DFT results

r2SCAN+rVV10 run on clean Ru(0001) surface, surface Ru atom (bonded to H and 9 Ru, and to C of the adsorbate; 0.1 Å above the adsorbate-free surface's top heavy atom) beside the adsorbed product of the step RuCp2 → C10H9Ru* + H* (RuCp2 dissociates at a C-H bond of a ring), coverage 0.99 per nm² (remark: the product may have lower forms) finished: Ru–H bond length = 1.87 Å, minimum bond distance r_min(Ru–Ru) = 2.66 Å, length of the longest ruthenium–ruthenium bond = 2.74 Å, surface–adsorbate Ru–C bond length = 2.07 Å